PBEsol on HSE06 geometries predicts that the complex formed by an Y atom occupying an Al lattice site and a vacancy on the Al sublattice in α-Al2O3 (space group R-3c) (charge 0, spin 1/2, about C1 symmetry, nucleus: Al with 6 O at 1.83 to 1.98 Å, 1.98 Å from the atom with the most spin) (remark: a lower, rearranged state exists) has a quadrupole coupling eQVzz/h of ²⁷Al of 4.06 MHz and a net spin on the atom (in its Voronoi cell) of -0.004 electrons. PBEsol on HSE06 geometries gives the complex formed by a Be atom occupying an Al lattice site and a C atom occupying a N lattice site in wurtzite AlN (charge -1, spin 1/2, about C3v symmetry, nucleus: Al with 4 N at 1.89 to 1.93 Å, 2.94 Å from the atom with the most spin) a quadrupole coupling eQVzz/h of ²⁷Al of 3.92 MHz and a net spin on the atom (in its Voronoi cell) of 0.006 electrons.